Computed values

| formula | system | method | remark | result |
|---|---|---|---|---|
| H$_2$ on Si-terminated tetragonal MoSi$_2$(112) with 16.9 preadsorbed F atoms per nm² | cell cross-section 1.24 nm^2 | rev-vdW-DF2 | this method missed its lab check on clean surfaces; the surface itself rearranges; may include a further rebuilding of the surface | E$_{ads}$ (negative if bound) -0.09 eV; E$_{ads}$ − E$_{ads}$(clean surface), positive if weaker -0.03 eV |
| NH3 adsorbed on fluorinated monoclinic HfO2(001), with 7.6 bridging F per nm² | coverage 0.95 per nm², intact | rev-vdW-DF2//r2SCAN+rVV10 | not checked against measurements; one of several forms of this termination; the surface is metastable, as it has a lower form | adsorption energy E$_{ads}$ (negative = exothermic) -1.44 eV |
| EtSH adsorbed on bare Si(100), with buckled dimers (p(2×2)) | undissociated, 0.85 molecules/nm² | RPA+rSE@PBEsol//r2SCAN+rVV10 | the same calculation in CCSD(T)-corrected RPA+rSE missed its lab check; at best metastable, as a reacted form is lower in r2SCAN+rVV10 | adsorption energy E$_{ads}$ (negative = exothermic) -1.27 eV |
| EtOH adsorbed on amorphous Al2O3 with 7.2 F per nm² | undissociated, 0.90 molecules/nm² | ωB97M-V//r2SCAN+rVV10 | not checked against measurements; one small patch, and a learned potential made the glass; the surface is metastable, as it has a lower form | adsorption energy E$_{ads}$ (negative = exothermic) -1.70 eV |
| HfCl$_4$/α-cristobalite SiO$_2$(101) with 4.9 Si–CH$_3$ nm⁻² | undissociated, 0.61 molecules/nm² | RPA+rSE@PBEsol//r2SCAN+rVV10 | not checked against measurements | adsorption energy E$_{ads}$ (negative = exothermic) -0.32 eV |
| CF$_3$COOH/Cu$_2$O(111) adsorption system with a bare substrate | undissociated, 0.81 molecules/nm² | RPBE-D3//r2SCAN+rVV10 | not checked against measurements; at best metastable, as a reacted form is lower in r2SCAN+rVV10 | adsorption energy E$_{ads}$ (negative = exothermic) -0.56 eV |
| trisilylamine adsorbed on 4H-SiC(0001), with one H on each top Si atom | undissociated, 1.02 molecules/nm² | r2SCAN+rVV10 | not checked against measurements | adsorption energy E$_{ads}$ (negative = exothermic) -0.33 eV |
| AlBr/γ-TiAl(110) (Al-terminated) | - | RPBE//rev-vdW-DF2 | the same calculation in rev-vdW-DF2 missed its lab check | E$_{ads}$ (negative if bound) -2.05 eV; energy of formation from Al(s), HBr(g) and H$_2$(g) -1.73 eV |